Calculated properties

According to r2SCAN+rVV10, a polar o-phase (Pca21) ZrO$_{2}$ (011) film with 8 layers of metal ions and vacuum on both sides (polar axis [001], adsorbates: Cl⁻ (positive face) and H⁺ (negative face), 1 each per 38 Å²) (remark: not checked against measurements) has a mean cation–anion bond length in cation layer 7 (numbered from the positively polarized face) of 2.154 Å and a mean cation–anion bond length in cation layer 8 (numbered from the positively polarized face) of 2.095 Å.
According to r2SCAN+rVV10, a polar o-phase (Pca21) HfO$_{2}$ (011) film with 8 layers of metal ions and vacuum on both sides ([001] polar axis, oxygen replaced with nitrogen on the positive face and with fluorine on the negative, 1 per face per 37 Å² cell) (remark: not checked against measurements) has a mean cation–anion bond length in cation layer 7 (numbered from the positively polarized face) of 2.133 Å and a mean cation–anion bond length in cation layer 8 (numbered from the positively polarized face) of 2.073 Å.
According to r2SCAN+rVV10, a polar o-phase (Pca21) Hf$_{0.5}$Zr$_{0.5}$O$_{2}$ (101) film with 8 layers of metal ions and vacuum on both sides (1:1 replacement of O with NH on both faces, 3 per face per 37 Å² cell, Hf and Zr occupying alternate planes, polar along c) (remark: not checked against measurements; it may have no barrier to the lower form; only metastable) has a mean cation–anion bond length in cation layer 7 (numbered from the positively polarized face) of 2.137 Å and a mean cation–anion bond length in cation layer 8 (numbered from the positively polarized face) of 2.103 Å.
At the r2SCAN+rVV10 level, an unsupported MgO(210) film (NaCl structure, Fm-3m, 16 cation layers) ((2×1) surface cell of 39 Å², 2 H$_{2}$O adsorbed per side) (remark: not checked against measurements) shows an average bond length d$_{avg}$ in cation layer 7 from the surface (mean of both sides of the slab) of 2.093 Å and an average bond length d$_{avg}$ in cation layer 8 from the surface (mean of both sides of the slab) of 2.094 Å.